Q: What does DFT-LDA give for NaKTl2Br4 in Cmmm?
A: The NaTl3Br4–NaK3Br4 mixing energy (Cmmm endmembers as reference) is -0.476 meV per atom.

Q: What does hybrid DFT (HSE06) give for NaK2TlBr4 in Cmmm (remark: doubtful: it includes the strain energy of another functional's geometry)?
A: The NaTl3Br4–NaK3Br4 mixing energy (Cmmm endmembers as reference) is -4.105 meV per atom.